First-principles data

When V_N (q = 0) (site 4 of 6) in ordered YGaAl0.5In0.5N3 in P1 (36-atom cell, from the pure elements) is calculated with r²SCAN (remark: doubtful: it includes the strain energy of another functional's geometry), the ΔE$_f$ is 3.32 eV.

When a neutral sulfur interstitial (S$_{\mathrm{i}}$) in Cd$_2$SSe in P3m1 (36-atom cell, from the pure elements) is calculated with r²SCAN, the ΔE$_f$ is 1.24 eV.